First-principles data

1. methylated a-SiO<sub>2</sub> representing SiOCH, with surface densities of 2.8 nm⁻² for Si-CH<sub>3</sub> and 1.4 nm⁻² for OH, reaction OH* + EtSH → SEt* + H2O (EtSH = ethanethiol), 1.45 nm² cell: r²SCAN+rVV10 (remark: one patch of a glass that a learned potential made; the slab may have a lower form) bond distance of the new Si-S bond in the final state 2.10 Å